DFT results

We ran DFT-HSE06 on a (100) slab of Cd2TeSe (P-4m2, no. 115) (terminated by CdTe over CdSe, from the bulk band edges) and found that its ionization energy is 5.9 eV.